Computed values

* LiCuZrSe3 (P21/m): HSE06 hybrid DFT calculated band gap 0.82 eV
* monoclinic Cd2AuPuO6 (C2/m, monoclinic): r2SCAN meta-GGA calculated band gap 1.10 eV
* monoclinic Ca2Mg3Ga2 (C2/m, monoclinic): r2SCAN meta-GGA calculated band gap 0.00 eV
* Cs2Rb3NpO6 (C2/m): HSE06 hybrid DFT calculated band gap 3.25 eV
* tetragonal FrF2 (I4/mmm, tetragonal): HSE06 hybrid DFT calculated band gap 4.24 eV
* monoclinic Ca4Ru2O9 (P2_1/c, monoclinic): HSE06 hybrid DFT calculated band gap 2.56 eV
* orthorhombic Yb3GeO (Pnma, orthorhombic): HSE06 hybrid DFT calculated band gap 0.00 eV
* orthorhombic Sr2PdGe (Amm2, orthorhombic): HSE06 hybrid DFT calculated band gap 0.00 eV
* trigonal ZrAl4C4 (P-3m1, trigonal): HSE06 hybrid DFT calculated band gap 0.00 eV
* orthorhombic AgRhGeS4 (Imma, orthorhombic): HSE06 hybrid DFT calculated band gap 1.56 eV
* beta-SeO2: HSE06 hybrid DFT calculated band gap 5.20 eV
* trigonal CaLaOsO6 (P312, trigonal): r2SCAN meta-GGA calculated band gap 0.00 eV
* LaZr4N6 (Cmcm): r2SCAN meta-GGA calculated band gap 0.00 eV
* Y14Ge4O29F5 (P1): HSE06 hybrid DFT calculated band gap 2.09 eV
* tetragonal K3V2Br2F5 (I4/mmm, tetragonal): r2SCAN+U calculated band gap 3.48 eV
* SmPd3S4 (Pm-3n): HSE06 hybrid DFT (remark: 4f levels left out) calculated band gap 0.00 eV
* monoclinic C14H18O7 (P2_1, monoclinic): HSE06 hybrid DFT calculated band gap 5.61 eV
* orthorhombic La4SeS5 (Immm, orthorhombic): HSE06 hybrid DFT calculated band gap 1.52 eV
* Bi2(SO4)3 (R-3c): HSE06 hybrid DFT calculated band gap 5.38 eV
* AcFeO3 (Imma): HSE06 hybrid DFT calculated band gap 3.69 eV
* monoclinic C4H4N8 (P2_1/c, monoclinic): HSE06 hybrid DFT calculated band gap 3.40 eV
* monoclinic C8H12N2O6 (P2_1/c, monoclinic): r2SCAN+rVV10 calculated band gap 3.80 eV
* Ni2FeGe (F-43m): HSE06 hybrid DFT calculated band gap 0.00 eV
* orthorhombic Mn2ZrTaO8 (Cmmm, orthorhombic): r2SCAN+U calculated band gap 0.00 eV